| compound | symmetry | case | theory | result |
|---|---|---|---|---|
| Sr<sub>12</sub>Al<sub>14</sub>O<sub>33</sub> | I-4 | N<sub>O</sub> | the study of a defect (r2SCAN, against HSE06's band edges) | formation energy of the defect with the Fermi level at mid-gap, under growth conditions that favour it 0.98 eV |
| NaTaN<sub>2</sub> | R-3m | - | r²SCAN | bulk modulus B<sub>0</sub> 148 GPa |